DFT results

The (110) face of orthorhombic In$_2$NP (space group No. 26) (16.6 Å thin film) was studied in r2SCAN+D4 (remark: doubtful: it includes the strain energy of another functional's geometry), where its surface energy per unit area equals 0.83 J m-2.